Formula & Space group & System & Theory & Remark & Result \\
\hline
LiFe₂TaO₆ & Fdd2 & - & r²SCAN+U & - & magnetic moment per atom 0.00 μ_B/atom \\
PrPt & Cmcm & - & r²SCAN & 4f levels left out & calculated band gap 0.00 eV \\
NaGeO(AsO4) & C2/c & - & r²SCAN & - & E_form -1.71 eV/atom \\
calcite (calcium carbonate) & - & gap: HSE06 & the Bethe-Salpeter equation (on r²SCAN's bands, from HSE06's gap) & - & first optically allowed excitonic transition energy (using the HSE06 bandgap) 5.72 eV \\
CsLi₂Au₃S₃ & Pmma & - & r²SCAN+rVV10 & - & volume per atom 22.6 A^3/atom \\
BaFeSi₂O₆ & I4/mmm & - & r²SCAN & - & density 4.04 g/cm^3; formation energy with respect to competing phases 35 meV per atom; E_coh 6.10 eV/atom \\
CaCdZn & P63/mmc & - & r²SCAN & - & magnetic moment per atom 0.00 μ_B/atom \\
NbNi₈Ga & P4/m & - & DFT-LDA & - & density 9.62 g/cm^3; D(EF) 0.89 per eV per atom \\